Task: estimate the r2SCAN meta-GGA result for Sr-doped antipolar orthorhombic Pbca Hf0.5Zr0.5O2 with 6.25% Sr on the cation sites and 3.12% charge-compensating O vacancies on the O sites (clamped to the polar phase's (001) plane at +2% biaxial strain, in its own lowest orientation, one quasi-random Hf15Zr15Sr2O62 cell) (remark: not checked against measurements).
Answer: shortest edge length of the pseudo-cubic unit cell 4.970 angstrom, pseudocubic lattice parameter bpc, with apc ≤ bpc ≤ cpc 5.159 angstrom and max(apc, bpc, cpc) 5.396 angstrom

Task: estimate the r2SCAN meta-GGA result for Ge,Ti co-doped antipolar orthorhombic Pbca Hf0.5Zr0.5O2 with 3.12% Ge and 3.12% Ti on the cation sites (stress-free, one quasi-random Hf15Zr15GeTiO64 cell) (remark: not checked against measurements).
Answer: shortest edge length of the pseudo-cubic unit cell 5.012 angstrom, pseudocubic lattice parameter bpc, with apc ≤ bpc ≤ cpc 5.066 angstrom and max(apc, bpc, cpc) 5.225 angstrom

Task: estimate the r2SCAN meta-GGA result for Ca-doped antipolar orthorhombic Pbca Hf0.75Zr0.25O2 with 3.12% Ca on the cation sites and 1.56% charge-compensating O vacancies on the O sites (stress-free, one quasi-random Hf23Zr8CaO63 cell) (remark: not checked against measurements).
Answer: shortest edge length of the pseudo-cubic unit cell 5.020 angstrom, pseudocubic lattice parameter bpc, with apc ≤ bpc ≤ cpc 5.093 angstrom and max(apc, bpc, cpc) 5.247 angstrom

Q: What does DFT (PBEsol) give for Hf0.75Zr0.25O2 in the tetragonal P42/nmc structure with Y replacing 12.5% of the cations, charge-balanced by vacancies on 3.12% of the O sites (stress-free, one quasi-random Hf21Zr7Y4O62 cell)?
A: The shortest edge length of the pseudo-cubic unit cell is 5.093 angstrom, the pseudocubic lattice parameter bpc, with apc ≤ bpc ≤ cpc is 5.095 angstrom and the max(apc, bpc, cpc) is 5.122 angstrom.

Task: estimate the DFT (PBEsol) result for antipolar orthorhombic ZrO2 (space group Pbca) in which scandium substitutes for 6.25% of the cations and chlorine for 3.12% of the anions (stress-free, one quasi-random Zr30Sc2O62Cl2 cell) (remark: not checked against measurements).
Answer: shortest edge length of the pseudo-cubic unit cell 5.045 angstrom, pseudocubic lattice parameter bpc, with apc ≤ bpc ≤ cpc 5.096 angstrom and max(apc, bpc, cpc) 5.273 angstrom

Q: What does DFT (PBEsol) give for Hf0.25Zr0.75O2 in the tetragonal P42/nmc structure with Ga replacing 6.25% of the cations, charge-balanced by vacancies on 1.56% of the O sites (stress-free, one quasi-random Zr23Hf7Ga2O63 cell) (remark: not checked against measurements)?
A: The shortest edge length of the pseudo-cubic unit cell is 5.053 angstrom, the pseudocubic lattice parameter bpc, with apc ≤ bpc ≤ cpc is 5.055 angstrom and the max(apc, bpc, cpc) is 5.167 angstrom.

Task: estimate the DFT (PBEsol) result for Y,P co-doped antipolar orthorhombic Pbca Hf0.5Zr0.5O2 with 6.25% Y and 6.25% P on the cation sites (stress-free, one quasi-random Hf14Zr14Y2P2O64 cell) (remark: not checked against measurements).
Answer: shortest edge length of the pseudo-cubic unit cell 5.062 angstrom, pseudocubic lattice parameter bpc, with apc ≤ bpc ≤ cpc 5.089 angstrom and max(apc, bpc, cpc) 5.227 angstrom

Q: What does r²SCAN+rVV10 give for ZrO2:Sr (Pca2₁, 6.25% cation-site substitution, 3.12% of O sites vacant for charge balance) (clamped to the polar phase's (001) plane at 0% biaxial strain, in its own lowest orientation, one quasi-random Zr30Sr2O62 cell) (remark: not checked against measurements)?
A: The shortest edge length of the pseudo-cubic unit cell is 5.067 angstrom, the pseudocubic lattice parameter bpc, with apc ≤ bpc ≤ cpc is 5.134 angstrom and the max(apc, bpc, cpc) is 5.293 angstrom.

Q: What does DFT (PBEsol) give for Al,W co-doped antipolar orthorhombic Pbca Hf0.5Zr0.5O2 with 6.25% Al and 3.12% W on the cation sites (stress-free, one quasi-random Zr15Hf14Al2WO64 cell) (remark: not checked against measurements)?
A: The shortest edge length of the pseudo-cubic unit cell is 4.978 angstrom, the pseudocubic lattice parameter bpc, with apc ≤ bpc ≤ cpc is 5.040 angstrom and the max(apc, bpc, cpc) is 5.204 angstrom.

Q: What does DFT (PBEsol) give for tetragonal (P42/nmc) ZrO2 with Y on 3.12% of the cation sites and H on 1.56% of the anion sites (stress-free, one quasi-random Zr31YO63H cell) (remark: not checked against measurements)?
A: The shortest edge length of the pseudo-cubic unit cell is 5.075 angstrom, the pseudocubic lattice parameter bpc, with apc ≤ bpc ≤ cpc is 5.075 angstrom and the max(apc, bpc, cpc) is 5.179 angstrom.

Q: What does r2SCAN meta-GGA give for ZrO2 in the tetragonal P42/nmc structure with Sc replacing 12.5% of the cations, charge-balanced by vacancies on 3.12% of the O sites (clamped to the polar phase's (001) plane at 0% biaxial strain, in its own lowest orientation, one quasi-random Zr28Sc4O62 cell) (remark: not checked against measurements)?
A: The shortest edge length of the pseudo-cubic unit cell is 5.074 angstrom, the pseudocubic lattice parameter bpc, with apc ≤ bpc ≤ cpc is 5.093 angstrom and the max(apc, bpc, cpc) is 5.251 angstrom.

Task: estimate the DFT-LDA result for polar orthorhombic (Pca21) Hf0.5Zr0.5O2 with La on 6.25% of the cation sites and Ta on 6.25% of the cation sites (clamped to the polar phase's (001) plane at -2% biaxial strain, in its own lowest orientation, one quasi-random Hf14Zr14La2Ta2O64 cell) (remark: not checked against measurements).
Answer: shortest edge length of the pseudo-cubic unit cell 4.934 angstrom, pseudocubic lattice parameter bpc, with apc ≤ bpc ≤ cpc 5.112 angstrom and max(apc, bpc, cpc) 5.240 angstrom

Task: estimate the DFT-LDA result for antipolar orthorhombic (Pbca) ZrO2 with Ti on 12.5% of the cation sites (clamped to the polar phase's (111) plane at 0% biaxial strain, in its own lowest orientation, one quasi-random Zr28Ti4O64 cell) (remark: not checked against measurements).
Answer: shortest edge length of the pseudo-cubic unit cell 4.949 angstrom, pseudocubic lattice parameter bpc, with apc ≤ bpc ≤ cpc 4.997 angstrom and max(apc, bpc, cpc) 5.181 angstrom

Task: estimate the DFT (PBEsol) result for Y,P co-doped antipolar orthorhombic Pbca Hf0.5Zr0.5O2 with 3.12% Y and 3.12% P on the cation sites (stress-free, one quasi-random Hf15Zr15YPO64 cell) (remark: not checked against measurements).
Answer: shortest edge length of the pseudo-cubic unit cell 5.014 angstrom, pseudocubic lattice parameter bpc, with apc ≤ bpc ≤ cpc 5.085 angstrom and max(apc, bpc, cpc) 5.253 angstrom

Q: What does HSE06 hybrid DFT give for C-substituted t-phase Hf0.5Zr0.5O2 (space group P42/nmc), 3.12% of anion sites C, 3.12% of O sites vacant for charge compensation (stress-free, one quasi-random Hf16Zr16C2O60 cell) (remark: not checked against measurements; the tetragonal cell is distorted, and is tetragonal only on average)?
A: The shortest edge length of the pseudo-cubic unit cell is 5.092 angstrom, the pseudocubic lattice parameter bpc, with apc ≤ bpc ≤ cpc is 5.095 angstrom and the max(apc, bpc, cpc) is 5.152 angstrom.

Task: estimate the r2SCAN meta-GGA result for antipolar orthorhombic (Pbca) Hf0.5Zr0.5O2 with Ba on 6.25% of the cation sites and compensating vacancies on 3.12% of the O sites (clamped to the polar phase's (001) plane at +2% biaxial strain, in its own lowest orientation, one quasi-random Hf15Zr15Ba2O62 cell) (remark: not checked against measurements).
Answer: shortest edge length of the pseudo-cubic unit cell 4.975 angstrom, pseudocubic lattice parameter bpc, with apc ≤ bpc ≤ cpc 5.152 angstrom and max(apc, bpc, cpc) 5.419 angstrom

Task: estimate the DFT-LDA result for antipolar orthorhombic (Pbca) HfO2 with La on 6.25% of the cation sites and Ta on 6.25% of the cation sites (clamped to the polar phase's (001) plane at 0% biaxial strain, in its own lowest orientation, one quasi-random Hf28La2Ta2O64 cell) (remark: not checked against measurements).
Answer: shortest edge length of the pseudo-cubic unit cell 4.991 angstrom, pseudocubic lattice parameter bpc, with apc ≤ bpc ≤ cpc 5.017 angstrom and max(apc, bpc, cpc) 5.203 angstrom

Task: estimate the DFT (PBEsol) result for HfO2, tetragonal, S.G. P42/nmc, cation sites 3.12% Mg and 3.12% Mo (stress-free, one quasi-random Hf30MgMoO64 cell) (remark: not checked against measurements).
Answer: shortest edge length of the pseudo-cubic unit cell 5.049 angstrom, pseudocubic lattice parameter bpc, with apc ≤ bpc ≤ cpc 5.052 angstrom and max(apc, bpc, cpc) 5.172 angstrom

Q: What does DFT (PBEsol) give for Sc-doped antipolar orthorhombic Pbca HfO2 with 6.25% Sc on the cation sites and 1.56% charge-compensating O vacancies on the O sites (clamped to the polar phase's (001) plane at -1% biaxial strain, in its own lowest orientation, one quasi-random Hf30Sc2O63 cell) (remark: not checked against measurements)?
A: The shortest edge length of the pseudo-cubic unit cell is 4.967 angstrom, the pseudocubic lattice parameter bpc, with apc ≤ bpc ≤ cpc is 5.081 angstrom and the max(apc, bpc, cpc) is 5.169 angstrom.

Q: What does r²SCAN+rVV10 give for titanium-doped HfO2 in the polar Pca2_1 phase, Ti on 6.25% of cation sites (clamped to the polar phase's (111) plane at -2% biaxial strain, in its own lowest orientation, one quasi-random Hf30Ti2O64 cell) (remark: not checked against measurements)?
A: The shortest edge length of the pseudo-cubic unit cell is 4.970 angstrom, the pseudocubic lattice parameter bpc, with apc ≤ bpc ≤ cpc is 4.986 angstrom and the max(apc, bpc, cpc) is 5.175 angstrom.

Q: What does r²SCAN+rVV10 give for antipolar orthorhombic Hf0.5Zr0.5O2 (space group Pbca) in which yttrium substitutes for 3.12% of the cations and hydrogen for 1.56% of the anions (stress-free, one quasi-random Zr16Hf15YO63H cell) (remark: not checked against measurements)?
A: The shortest edge length of the pseudo-cubic unit cell is 5.020 angstrom, the pseudocubic lattice parameter bpc, with apc ≤ bpc ≤ cpc is 5.076 angstrom and the max(apc, bpc, cpc) is 5.244 angstrom.

Q: What does DFT (PBEsol) give for Hf0.25Zr0.75O2 in the tetragonal P42/nmc structure with Ca replacing 6.25% of the cations, charge-balanced by vacancies on 3.12% of the O sites (stress-free, one quasi-random Zr23Hf7Ca2O62 cell) (remark: not checked against measurements; the tetragonal cell is distorted, and is tetragonal only on average)?
A: The shortest edge length of the pseudo-cubic unit cell is 5.100 angstrom, the pseudocubic lattice parameter bpc, with apc ≤ bpc ≤ cpc is 5.104 angstrom and the max(apc, bpc, cpc) is 5.146 angstrom.

Q: What does DFT-LDA give for N-doped Pca2₁ Hf0.5Zr0.5O2 with N substituting on 3.12% of the anion sublattice and compensating O vacancies on 1.56% of O sites (clamped to the polar phase's (111) plane at 0% biaxial strain, in its own lowest orientation, one quasi-random Hf16Zr16O61N2 cell) (remark: not checked against measurements)?
A: The shortest edge length of the pseudo-cubic unit cell is 5.000 angstrom, the pseudocubic lattice parameter bpc, with apc ≤ bpc ≤ cpc is 5.032 angstrom and the max(apc, bpc, cpc) is 5.202 angstrom.

Task: estimate the r2SCAN meta-GGA result for Tb-doped monoclinic ZrO2 (P21/c) with Tb on 12.5% of cation sites and charge-compensating vacancies on 3.12% of O sites (stress-free, one quasi-random Zr28Tb4O62 cell) (remark: not checked against measurements).
Answer: shortest edge length of the pseudo-cubic unit cell 5.201 angstrom, pseudocubic lattice parameter bpc, with apc ≤ bpc ≤ cpc 5.249 angstrom and max(apc, bpc, cpc) 5.358 angstrom